{"compound": "(0001) surface of AlN with three fluorine atoms for every four outermost aluminum atoms", "system": "surface Al atom (bonded to 3 N and F; 1.8 Å below the adsorbate-free surface's top heavy atom) beside reacted AlCl3 (split into AlCl2 (on Al and F) and Cl (on Al)), coverage 1.00 per nm²", "method": "r2SCAN+rVV10", "remark": "the slab has an unscreened polarization field; other products may be lower", "smallest bonded Al–N distance [Å]": 1.86, "distance from Al to its farthest bonded N neighbor [Å]": 1.91, "d(Al–F) [Å]": 1.93}